Calculated properties

compound	system	method	harmonic wavenumber of the guest with the sheet held still (highest mode) [cm-1]	harmonic wavenumber of the guest with the sheet held still (2nd highest mode) [cm-1]	harmonic wavenumber of the guest with the sheet held still (3rd highest mode) [cm-1]	harmonic wavenumber of the guest with the sheet held still (4th highest mode) [cm-1]	harmonic wavenumber of the guest with the sheet held still (5th highest mode) [cm-1]	imaginary wavenumber along the path with the sheet held still [cm-1]
single HCl molecule on freestanding graphene with a pore formed by removing one six-carbon ring and substituting N for the 6 edge atoms	at the transition state for passing through	r2SCAN+rVV10	2323	724	716	206	195	126